{"compound": "hydrogen-free a-SiOC containing 9 at.% carbon (Si₄₂C₁₀O₆₄ cell)", "system": "reaction Si-O + H2O → Si-OH + H-O of one molecule with one Si-O bond, one 1.68 Å bond screened for low saddle-point and product energies, nearest neighbours 3 O plus 1 C for the attacked Si and 2 Si for the leaving O, whose bond angle is 125°", "method": "transition-state theory on r2SCAN+rVV10", "remark": "not checked against measurements; the glass is a bond-switching model; may be several orders of magnitude too high; no tunnelling or back reaction", "log10 of the rate constant in s⁻¹ (once the molecule is beside the bond, 25 °C)": 6.2, "log10 of the rate per bond in s⁻¹ (in equilibrium with the gas at 1 bar, 25 °C)": 6.2}